First-principles data

rhombohedral Al4CdP4Se in R3m, rhombohedral, neutral P-site vacancy (site 2 of 4), 40-atom cell, from the pure elements | SOGGA | formation energy 3.77 eV
Pu2Pt in Pnma, (001) surface, 9.2 Å film | optPBE-vdW | E_vac − EF 3.27 eV
Mg2SnSiN4 in I-4, Al substituting for Si, under -1.5% of biaxial strain in the (001) plane, 1 in 4 | HISS | theoretical largest gap near EF 3.535 eV | theoretical energy gap between occupied and unoccupied states 0.000 eV | total spin magnetic moment of the cell 1 μB | highest spin magnetic moment among all atomic sites 0.198 μB
rhombohedral W2Ta2O11 in R-3m, rhombohedral, 2D sheet, 2 layers | r2SCAN+D3(BJ) | E_vac − E_VBM 9.29 eV